DFT results

When interstitial nitrogen adjacent to carbon-site chlorine in 4H-carborundum (space group P6₃mc) (4H polytype, charge -1, spin 1/2, on the hexagonal site of C, about Cs symmetry, nucleus: Si with 3 C at 1.90 Å, 1 Cl at 1.94 Å and 3 Si at 2.51 Å, with the most spin) is calculated with HSE (remark: the isotropic part lacks core polarization), the isotropic ²⁹Si hyperfine coupling a is -378 MHz and the axial ²⁹Si hyperfine coupling b (A∥ = a + 2b) is -29.8 MHz.